[r2SCAN+rVV10//rev-vdW-DF2] reaction HCl* → Cl* + H* on Al/Ni-terminated NiAl(110) precovered with 8.5 Cl per nm², A = 0.94 nm² (remark: the same calculation in rev-vdW-DF2 missed its lab check on clean surfaces' barriers; the barrier may be too high, as the path starts above the reactants' lowest state): activation barrier relative to the adsorbed reactant = 1.03 eV, reverse E_a relative to isolated adsorbed products = 0.88 eV, transition-state energy relative to the gas-phase reactant = 0.88 eV, ΔE_a,app (covered − clean), with gas-phase reference states = 0.98 eV
[HSE06 hybrid DFT] one N atom replacing one O atom in a-InGaZnO₄ cooled at a rate of 270 K ps⁻¹ (remark: a learned potential made the glass; not checked against measurements, and a related check on crystals missed; a single hole may be bound too weakly): standard deviation over sites of the effective correlation energy U = 0.54 eV
[B3LYP-D4/C-PCM with no outer waters] neutral complex [Cu(C₃H₃O₄)(H₂O)₂] in water, distorted T-shaped, singlet, ligand bound by 1 carboxyl O, protonated at carboxyl O; ligand, in any protonation state: malonate: Cu–O(carboxyl) bond length = 1.924 Å, shortest Cu–O(aqua) bond length = 1.969 Å, longest Cu–OH2 bond length = 2.347 Å
[r2SCAN meta-GGA] Si (space group Fd-3m), ordered alloy with As on 1 of 8 Si sites, neutral Si7As cell of symmetry P-43m, in shear on (111) along [11-2], other stresses relaxed: true shear stress at a shear strain of 1.4% = 0.43 GPa, true shear stress at a shear strain of 3.5% = 0.90 GPa, true shear stress at a shear strain of 7% = 1.47 GPa, true shear stress at a shear strain of 10.5% = 2.05 GPa, true shear stress at a shear strain of 14% = 2.65 GPa, true shear stress at a shear strain of 17.5% = 3.49 GPa
[r2SCAN+rVV10] vacuum-separated HfO₂ (010) slab containing 6 cation planes and constructed from the antipolar orthorhombic structure (space group Pbca), indices based on a 10.0 × 5.2 × 5.0 Å unit cell, bare surfaces (remark: not checked against measurements): average bond length d_avg of surface O coordinated to 2 metal atoms = 1.95 Å, average Bader charge on surface O atoms bonded to 2 cations = -1.21 e, average bond length d_avg of surface O coordinated to 3 metal atoms = 2.08 Å, average Bader charge on surface O atoms bonded to 3 cations = -1.32 e, average bond length d_avg of surface O coordinated to 4 metal atoms = 2.25 Å, average Bader charge on surface O atoms bonded to 4 cations = -1.37 e
[r2SCAN+rVV10] Hf₀.₅Zr₀.₅O₂:La (Pca2₁, 6.25% cation-site substitution, 1.56% of O sites vacant for charge balance), (111) growth plane, 0% biaxial strain, disorder represented by a single quasi-random Hf₁₅Zr₁₅La₂O₆₃ supercell: O effective coordination number = 3.3, mean O bond length = 2.142 Å
[r2SCAN meta-GGA] densified glassy SiO₂ with a single Al interstitial, charge +2 e, most stable site in each amorphous cell, cell-averaged (remark: this method missed its lab check; the glass is a bond-switching model): nearest-neighbor distance of Al = 1.79 Å
[RPBE on r2SCAN geometries] Ta4N3 (space group I4/mmm), Ru migration by the vacancy mechanism, an ordered alloy, on Ta's site, paired with a vacancy of Ta (remark: the same calculation in r2SCAN missed its lab check): extrinsic diffusion activation energy (fixed vacancy concentration) = 3.33 eV